Simulation summary

[r²SCAN] trigonal Zn7Au2 (P-3m1): plasma energy = 8.04 eV, root-mean-square Fermi velocity = 13.7 ×10⁵ m/s, ρ0 × λ = 11.0 ×10⁻¹⁶ Ω m², min. plasma freq. = 7.53 eV, highest plasma frequency ωp in any direction = 8.28 eV, ρ0λ along the best axis = 10.6 ×10⁻¹⁶ Ω m²